First-principles data

With r2SCAN meta-GGA, we obtain for a dilute Ni dopant in SrRuO3 (space group R-3c) (remark: it replaces Ru) an enthalpy of solution at saturation of -0.06 eV, a volume difference relative to the pure host of -1.1 Å³ per solute atom and an impurity moment μ_imp of 1.7 μ_B.
Calculations on a silver-on-cadmium antisite in AgCd2InSe4 (space group I-42m) with r2SCAN+rVV10 with HSE06 band edges yield an acceptor ionization energy (-/0) of 0.16 eV and an Ec − ε(-/0) of 1.03 eV.
With r2SCAN meta-GGA, we obtain for HfNiZn5(112) surface (space group P4/mmm) (top layer 2 Zn, then HfNiZn) an electron work function of 4.13 eV.
Calculations on a titanium dopant on a tantalum site in Ba3MgTa2O9 (space group P-3m1) with r2SCAN with HSE06 band edges yield a 0–0 transition energy for electron capture starting from charge state 0 of 3.89 eV, a Franck-Condon shift dFC for capture of an electron by a center of charge 0 of 1.23 eV, a mean phonon energy ħω for electron capture at q = 0 of 54 meV, a lower-bound estimate of the Huang–Rhys parameter S for electron trapping in charge state 0 of 22.8, a classical electron capture barrier for charge state 0 of 1.43 eV and a PL peak position for radiative electron capture by the 0 charge state of 2.66 eV.
With r2SCAN meta-GGA, we obtain for MgZn3S4(102) surface (space group I-42m) (top layer MgZn3S4, then MgZn3S4) a directionally averaged tensile surface stress of 0.2 N/m.
With r2SCAN meta-GGA, we obtain for a pair made of a fluorine dopant on a carbon site and a fluorine interstitial defect in 4H-SiC (remark: at or just beyond a band edge in HSE06) an acceptor ionization energy (-/0) of 2.72 eV.
With HSE06 hybrid DFT, we obtain for SbS2(001) surface (space group C2/m) (top layer Sb, then S, from the bulk band edges) a CBM depth below vacuum of 3.72 eV.
Calculations on a phosphorus dopant on a silicon site in alpha-quartz SiO2 with HSE06 hybrid DFT yield an ε(-/+) − Ev of 6.03 eV and an Ec − ε(-/+) of 1.76 eV.
With DD-RSH-CAM, we obtain for a silver dopant on a hafnium site in m-HfO2 a photoluminescence linewidth at 300 K for recombination of a conduction-band electron with the defect in charge state -2 of 0.76 eV.
Calculations on Sr4Bi2O(001) surface (space group I4/mmm) (top layer Sr, then Bi) with r2SCAN+rVV10 yield an E_surf of 0.49 J/m2.
Calculations on a pair made of a carbon dopant on an aluminum site and a carbon dopant on an aluminum site in corundum (Al2O3) with PBE0 (remark: the host may rearrange around C_Al–C_Al(0); C_Al–C_Al(0) may not be converged) yield an ε(0/2+) − Ev of 3.20 eV and an ε(2-/0) − Ev of 5.77 eV.
Calculations on Cu/Mo site exchange in CuMoO4-III (space group P-1) (charge: 0) with r2SCAN meta-GGA yield an antisite pair formation energy (nearby sites) of 2.98 eV.
Calculations on a scandium dopant on a magnesium site in Mg2PN3 (space group Cmc21) with r2SCAN with HSE06 band edges yield a no. of unpaired electrons for defect charge +1 of 0.00, a no. of unpaired electrons for defect charge 0 of 1, a no. of unpaired electrons for defect charge -1 of 0.00 and a no. of unpaired electrons for defect charge -3 of 0.00.
With HSE06 hybrid DFT, we obtain for the random-alloy phase of PbSe0.489S0.511 (space group Fm-3m) a calculated band gap of 0.77 eV.
With HSE06 hybrid DFT, we obtain for the (110) surface of BaGa2B2O7 (space group Cmcm) (ending in O over GaO2, from the bulk band edges) a CBM depth below vacuum of 1.64 eV.
Calculations on Mn2Fe(CN)6(10-10) surface (space group P-31m) (top layer 2 N, then Mn, from the bulk band edges) with HSE06 hybrid DFT yield an ionization potential of 6.94 eV.
With r2SCAN meta-GGA, we obtain for ScNiSn(10-10) surface (space group P-62m) (top layer Sc, then Ni) a directionally averaged tensile surface stress of 1.9 N/m.
Calculations on a tin dopant on a bismuth site in BiInS3 (space group P21/m) with DD-RSH-CAM yield an ε(-/+) − Ev of 1.28 eV and an Ec − ε(-/+) of 0.80 eV.
With r2SCAN+rVV10 with HSE06 band edges, we obtain for the sulfur self-interstitial in As2SeS2 (space group P21/c) a 0–0 transition energy for electron capture starting from charge state +1 of 1.57 eV, a Franck-Condon shift dFC for capture of an electron by a center of charge +1 of 0.27 eV, a mean phonon energy ħω for electron capture at q = +1 of 23 meV, a lower-bound estimate of the Huang–Rhys parameter S for electron trapping in charge state +1 of 11.8, a classical electron capture barrier for charge state +1 of 1.53 eV and a PL peak position for radiative electron capture by the +1 charge state of 1.30 eV.
With r2SCAN meta-GGA, we obtain for a pair made of a zirconium dopant on an aluminum site and the aluminum vacancy in AlN (remark: at or just beyond a band edge in HSE06) an ε(3-/2-) − Ev of 5.33 eV.
Calculations on a pair made of a fluorine dopant on an oxygen site and the nitrogen vacancy in sinoite (Si2N2O) with PBE0 (remark: F_O–v_N(0) can rearrange into a lower defect; F_O–v_N can rearrange into a lower defect; v_N can rearrange into a lower defect) yield a binding energy for F_O (q = +1) + V_N (q = -1) -> (F_O–V_N) (q = 0) (positive = bound) of 1.82 eV.
With r2SCAN+rVV10, we obtain for NiAs-type ScTe(0001) surface (top layer a half layer of Te, then Sc) an E_surf of 1.13 J/m2.
Calculations on the random-alloy phase of Ti0.5V1.5AlC (space group P63/mmc) with r2SCAN meta-GGA yield an enthalpy of formation of -0.64 eV/atom.
With r2SCAN with HSE06 band edges, we obtain for N on S's site in Y3CuSiS7 (space group P63) (site 6c at 0.11 0.58 0.74) an ε(-/+) − Ev of 0.52 eV and an Ec − ε(-/+) of 2.23 eV.